Computed values

Calculations on a pair made of a P atom occupying a Si lattice site and a vacant C site in 4H-silicon carbide (4H polytype, charge 0, spin 1/2, on the quasi-cubic site of C and the quasi-cubic site of Si, about Cs symmetry, nucleus: C with 4 Si at 1.87 to 1.89 Å, 1.89 Å from the atom with the most spin) with HSE06 yield a principal ¹³C hyperfine value (smallest in size) of 16.2 MHz, a principal ¹³C hyperfine value (middle in size) of 17.1 MHz, a principal ¹³C hyperfine value (largest in size) of 28.1 MHz and a core-polarization part of the isotropic ¹³C hyperfine coupling of -3.20 MHz.
Calculations on an O-vacancy complex in diamond (carbon) (charge -1, spin 3/2, about Cs symmetry, nucleus: C with 3 C at 1.49 to 1.50 Å, 4.23 Å from the atom with the most spin, mean of 3 alike) with HSE06 (remark: the ground state is unsure) yield a principal ¹³C hyperfine value (smallest in size) of 72.8 MHz, a principal ¹³C hyperfine value (middle in size) of 73.1 MHz, a principal ¹³C hyperfine value (largest in size) of 129 MHz and a core-polarization part of the isotropic ¹³C hyperfine coupling of -20.6 MHz.